Calculated properties

hexagonal NaNbO2 (P63/mmc, #194), (0001) face
functional: r2SCAN meta-GGA
ionization energy: 2.73 eV

orthorhombic Ca2Pb (Pnma, #62), (100) face
functional: rev-vdW-DF2
ionization energy: 2.97 eV

orthorhombic SrSi2O5 (Pmn21, #31), (010) face
functional: r2SCAN+rVV10
ionization energy: 5.36 eV

LaSCl (R-3m), (0001) surface
functional: r2SCAN+rVV10
ionization energy: 6.38 eV

hexagonal BP (P63mc, #186), (11-20) face
functional: r2SCAN meta-GGA
ionization energy: 5.63 eV

rhombohedral Ag2TaSbO6 (R-3, #148), (10-14) face
functional: r2SCAN+rVV10
ionization energy: 5.95 eV

monoclinic AgNbOF4 (C2, #5), (100) face
functional: r2SCAN+rVV10
ionization energy: 8.00 eV

monoclinic BaBeSe2 (C2/c, #15), (010) face
functional: r2SCAN+rVV10
ionization energy: 4.15 eV

rhombohedral Nd2BeTiO6 (R-3, #148), (0001) face
functional: r2SCAN meta-GGA
remark: 4f levels left out
ionization energy: 5.37 eV

tetragonal Th2N2Te (I4/mmm, #139), (103) face
functional: r2SCAN meta-GGA
ionization energy: 3.97 eV

orthorhombic CsBaInSe3 (Cmcm, #63), (010) face
functional: r2SCAN+rVV10
ionization energy: 3.65 eV

rhombohedral LuOF (R-3m, #166), (0001) face
functional: r2SCAN+rVV10
ionization energy: 7.21 eV

monoclinic PbInCl7 (C2/m, #12), (001) face
functional: r2SCAN+rVV10
ionization energy: 8.17 eV

trigonal BaBePH (P3m1, #156), (11-20) face
functional: r2SCAN+rVV10
ionization energy: 3.81 eV

monoclinic UMoO6 (P21/m, #11), (001) face
functional: r2SCAN+rVV10
ionization energy: 9.15 eV

rhombohedral TlBiTe2 (R-3m, #166), (0001) face
functional: r2SCAN meta-GGA
ionization energy: 4.29 eV

Cs2Zn5O6 (F222), (001) surface
functional: r2SCAN+rVV10
ionization energy: 2.99 eV

SrO2 (I4/mmm), (001) surface
functional: r2SCAN+rVV10
ionization energy: 5.11 eV

matlockite-type CaHBr, (001) face
functional: r2SCAN+rVV10
ionization energy: 7.15 eV

trigonal HgTa2O6 (P-31m, #162), (0001) face
functional: r2SCAN+rVV10
ionization energy: 7.10 eV

CdI2-type MgCl2, (0001) face
functional: r2SCAN+rVV10
ionization energy: 8.46 eV

CdI2 (P21/c), (100) surface
functional: r2SCAN+rVV10
ionization energy: 6.58 eV

6R-PbI2 (R-3m), (0001) surface
functional: r2SCAN+rVV10
ionization energy: 6.55 eV

PbBr2 (P-3m1), (0001) surface
functional: r2SCAN+rVV10
ionization energy: 7.15 eV